- Pd9ZrLa2 in No. 123, neutral Pd vacancy (VPd) (site 4 of 4), 24-atom host supercell: OFR2 DOS near E_F (about ±0.4 eV) 0.231 states/eV per atom
- PtV7 in No. 139, (100) surface, slab thickness = 6.3 Å: DFT-r2SCAN DOS near E_F (about ±0.2 eV) 1.305 states/eV per atom
- Pt4La3Ge2 in No. 12, neutral La vacancy (VLa) (site 1 of 2), 27-atom host supercell: DFT-HSE06 (remark: doubtful: the cell's symmetry or starting geometry may have kept it from a lower structure) DOS near E_F (about ±0.4 eV) 0.511 states/eV per atom
- Y3Ir2NiAl3 in P-62m, (10-10) surface, 12.0 Å film: DFT-HSE06 work function 3.00 eV